Computed values

PBEsol gives the step along [1-11] on the (110) surface of MoSi2 (C11b structure, unreconstructed, one layer high, from the vicinal (4 3 -1) surface with terraces 13.7 Å wide, third lowest-energy edge termination in PBEsol at midway chemical potentials, whose least coordinated atom is Mo with 5 neighbours, with 1 fewer Si atom per period than the crystal and its terraces would have, for the Si atom with 9 neighbours within 3.13 Å) an outward relaxation perpendicular to the vicinal surface relative to the bulk-terminated position of 0.08 angstrom and an average bond length change relative to bulk of 0.0 %. r²SCAN gives a (110)-oriented surface of rhodium aluminide (space group No. 221) (slab thickness 16.8 Å, 1×1 surface unit cell, geometry optimized, interplanar distance at the cut 2.10 Å, mixed Rh/Al termination on both faces, Al at depth 2.14 Å from the uppermost atom) an atomic displacement along the outward surface normal from the bulk-truncated position of 0.03 angstrom, an in-plane shift Δr∥ from the bulk lattice site of 0.00 angstrom, a q_Bader of 2.08 e and a shortest Al-Rh interatomic distance of 2.477 angstrom. PBEsol gives the [001]-oriented step edge on the (110) face of tantalum (space group No. 229) (vicinal (210), 7.0 Å terraces, step height 1 ML, no reconstruction, Ta site with CN = 10 for r_cut = 3.41 Å) an outward relaxation perpendicular to the vicinal surface relative to the bulk-terminated position of -0.04 angstrom, an average bond length change relative to bulk of -1.4 % and a centre of gravity of the occupied d states referenced to the Fermi energy of -1.63 eV. r²SCAN gives a (11-20)-oriented surface of gallium nitride (space group No. 186) (wurtzite-type, 19.1 Å slab model cut between layers spaced 1.59 Å apart, gallium and nitrogen in both surface layers, geometry optimized in the (1×1) cell, gallium atom lying 1.55 Å deeper than the outermost atom) an atomic displacement along the outward surface normal from the bulk-truncated position of 0.05 angstrom, an in-plane shift Δr∥ from the bulk lattice site of 0.02 angstrom, a q_Bader of 1.63 e and a shortest Ga-N interatomic distance of 1.919 angstrom. r²SCAN gives a (11-20)-oriented surface of germanium telluride (space group No. 160) (polar rhombohedral structure, 16.8 Å slab, relaxed in the 1×1 cell, cut between atomic planes 2.09 Å apart, with Ge and Te outermost on both sides, for the Te atom 2.03 Å below the outermost atom) an atomic displacement along the outward surface normal from the bulk-truncated position of 0.06 angstrom, an in-plane shift Δr∥ from the bulk lattice site of 0.06 angstrom, a q_Bader of -0.39 e and a shortest Te-Ge interatomic distance of 2.807 angstrom. PBEsol predicts that the [1-10]-oriented step edge on the (110) face of tungsten disilicide (C11b structure, unreconstructed, one layer high, from the vicinal (3 3 -2) surface with terraces 11.7 Å wide, lowest-energy edge termination in PBEsol at midway chemical potentials, whose least coordinated atom is Si with 5 neighbours, with 1 more Si atom per period than the crystal and its terraces would have, mean over the W atoms with 8 neighbours within 3.13 Å) has an outward relaxation perpendicular to the vicinal surface relative to the bulk-terminated position of -0.14 angstrom, an average bond length change relative to bulk of -1.4 % and a centre of gravity of the occupied d states referenced to the Fermi energy of -2.42 eV. PBEsol predicts that the step along [010] on the Al-terminated (100) surface of ruthenium aluminide (space group No. 221) (unreconstructed, one layer high, from the vicinal (501) surface with terraces 14.9 Å wide, second lowest-energy edge termination in PBEsol at midway chemical potentials, whose least coordinated atom is Al with 8 neighbours, with 0.5 fewer Al atoms per period than the crystal and its terraces would have, for the Al atom with 11 neighbours within 3.09 Å) has an outward relaxation perpendicular to the vicinal surface relative to the bulk-terminated position of -0.03 angstrom and an average bond length change relative to bulk of -0.9 %. PBEsol gives the step along [010] on the (100) surface of Cu (space group Fm-3m) (unreconstructed, one layer high, from the vicinal (701) surface with terraces 12.5 Å wide, for the Cu atom with 9 neighbours within 3.03 Å) an outward relaxation perpendicular to the vicinal surface relative to the bulk-terminated position of 0.04 angstrom, an average bond length change relative to bulk of -0.3 % and a centre of gravity of the occupied d states referenced to the Fermi energy of -2.54 eV. PBEsol predicts that the [1-10]-oriented step edge on the (110) face of molybdenum (space group No. 229) (vicinal (9 9 -2), 14.1 Å terraces, step height 1 ML, no reconstruction, Mo site with CN = 11 for r_cut = 3.25 Å) has an outward relaxation perpendicular to the vicinal surface relative to the bulk-terminated position of 0.01 angstrom, an average bond length change relative to bulk of -0.6 % and a centre of gravity of the occupied d states referenced to the Fermi energy of -2.50 eV. PBEsol gives the step edge parallel to [-12-10] (vicinal tilt toward (0001)) between (10-11) terraces of ruthenium (space group No. 194) (one-layer step derived from non-reconstructed vicinal (20-23), 10.8 Å terraces capped by a narrowly spaced plane pair, energetically preferred edge termination at the PBEsol level, its lowest-coordination site being Ru with 7 nearest neighbors, results for the Ru atom having 10 neighbors inside a 3.15 Å radius) an outward relaxation perpendicular to the vicinal surface relative to the bulk-terminated position of 0.02 angstrom, an average bond length change relative to bulk of -0.7 % and a centre of gravity of the occupied d states referenced to the Fermi energy of -2.94 eV. r²SCAN gives a (111)-oriented surface of cobalt aluminide (space group No. 221) (16.3 Å slab cleaved between layers 0.81 Å apart to expose Al and Co on opposite faces, positions optimized in the 1×1 cell, cobalt lying 0.88 Å below the highest atom of the aluminum face) (remark: r2SCAN probably overstates the clean faces' magnetism) an atomic displacement along the outward surface normal from the bulk-truncated position of -0.07 angstrom, an in-plane shift Δr∥ from the bulk lattice site of 0.00 angstrom, a q_Bader of -2.53 e, a shortest Co-Al interatomic distance of 2.358 angstrom and a local magnetic moment of 0.14 μB. PBEsol predicts that the step along [011] on the (100) surface of TiN (space group Fm-3m) (unreconstructed, one layer high, from the vicinal (7 -1 1) surface with terraces 10.4 Å wide, lowest-energy edge termination in PBEsol at midway chemical potentials, whose least coordinated atom is N with 3 neighbours, with 0.5 more N atoms per period than the crystal and its terraces would have, mean over the Ti atoms with 5 neighbours within 2.53 Å) has an outward relaxation perpendicular to the vicinal surface relative to the bulk-terminated position of -0.13 angstrom, an average bond length change relative to bulk of -2.6 % and a centre of gravity of the occupied d states referenced to the Fermi energy of -3.66 eV. PBEsol predicts that the densely packed step exposing a triangular microfacet (step B) on the (111) facet of cobalt disilicide (CaF2-type, no reconstruction, vicinal (553) with 14.1 Å wide terraces ending in a complete Si-Co-Si trilayer, step one trilayer high, 2nd-lowest-energy edge (PBEsol, mid-range μ), minimum edge CN = 4 on Si, +1 Si per period vs. bulk plus terraces, at the Si site with CN = 4 (r_cut = 2.76 Å)) has an outward relaxation perpendicular to the vicinal surface relative to the bulk-terminated position of 0.02 angstrom and an average bond length change relative to bulk of -1.3 %. r²SCAN predicts that a (110)-oriented surface of aluminum arsenide (space group No. 216) (18.1 Å slab model cleaved across an interlayer gap of 2.01 Å, relaxed with (1×1) periodicity, each face ending in Al and As, Al atom 2.13 Å deeper than the atom nearest the vacuum) has an atomic displacement along the outward surface normal from the bulk-truncated position of 0.09 angstrom, an in-plane shift Δr∥ from the bulk lattice site of 0.02 angstrom, a q_Bader of 1.99 e and a shortest Al-As interatomic distance of 2.462 angstrom. r²SCAN predicts that a (110)-oriented surface of indium arsenide (space group No. 216) (19.4 Å slab model cleaved across an interlayer gap of 2.16 Å, relaxed with (1×1) periodicity, each face ending in In and As, In atom 2.31 Å deeper than the atom nearest the vacuum) has an atomic displacement along the outward surface normal from the bulk-truncated position of 0.10 angstrom, an in-plane shift Δr∥ from the bulk lattice site of 0.02 angstrom, a q_Bader of 0.79 e and a shortest In-As interatomic distance of 2.651 angstrom. r²SCAN predicts that a (100)-oriented surface of lead(II) sulfide (space group No. 225) (slab thickness 17.9 Å, 1×1 surface unit cell, geometry optimized, interplanar distance at the cut 2.99 Å, mixed Pb/S termination on both faces, S at depth 0.07 Å from the uppermost atom) (remark: may depend on the slab's thickness) has an atomic displacement along the outward surface normal from the bulk-truncated position of -0.08 angstrom, an in-plane shift Δr∥ from the bulk lattice site of 0.00 angstrom, a q_Bader of -1.06 e and a shortest S-Pb interatomic distance of 2.754 angstrom.